DFT results

a free-standing (110) film of 8 cation layers cut from polar orthorhombic (Pca21) Hf0.5Zr0.5O2, polar axis c, Hf and Zr in alternate planes, with 1 HF taken up on each face per 37 Å² cell by one-shot HSE06 on r2SCAN+rVV10 orbitals and geometries (remark: not checked against measurements; sensitive to the arrangement of H; the k-mesh can miss a band edge) -> electron affinity (from the bulk band edge, mean of both faces) 2.52 eV
unsupported (010) nanosheet comprising 12 cationic layers of orthorhombic Pca21-ZrO2, bulk polarization along c, pristine surfaces by r2SCAN+rVV10 (remark: not checked against measurements; the k-mesh can miss a band edge) -> electron affinity (from the bulk band edge, mean of both faces) 3.16 eV
unsupported (111) nanosheet comprising 5 cationic layers of orthorhombic Pca21-HfO2, polar c axis, coverage of 3 HCl per 45 Å² on each face by r2SCAN+rVV10 (remark: not checked against measurements; sensitive to the arrangement of H; the k-mesh can miss a band edge) -> electron affinity (from the bulk band edge, polarization's positive face) 2.54 eV, electron affinity (from the bulk band edge, polarization's negative face) 4.23 eV